Calculated properties

According to HSE06 at r2SCAN's lattice, F on O's site next to interstitial H in cubic Sc2O3 (Ia-3) (charge -1, C1 symmetry) has a bond length H-Sc (the shortest at the defect, 80-site cell, one k-point) of 1.954 Å and a bond length F-Sc (the shortest at the defect, 80-site cell, one k-point) of 2.182 Å.